DFT results

According to hybrid DFT (HSE06), Cl at an interstitial site in amorphous In-Ga oxide (In:Ga = 1:2 at. ratio) (averaged over sites) (remark: a learned potential made the glass; not checked against measurements; a lower hop is often missed; one hop doesn't show how mobile it is) has a lowest single-hop barrier (charge -1, Cl moves to another place) of 1.47 eV.
At the hybrid DFT (HSE06) level, hydrogen interstitial defect in amorphous In-Sn-Zn oxide of metal composition In:Sn:Zn = 3:1:2 (mean over 3 sites with 2 In around the hydroxyl's O) (remark: a learned potential made the glass; not checked against measurements) shows a lowest single-hop barrier (charge +1, the proton moves to another O) of 0.69 eV.
According to hybrid DFT (HSE06), oxygen vacancy in amorphous In–Ga–Zn–O (In:Ga:Zn = 5:1:3) (averaged over 6 sites with 2 In and 2 Zn around the O site) (remark: a learned potential made the glass; not checked against measurements) has a lowest single-hop barrier (charge +2, the vacancy moves) of 0.75 eV.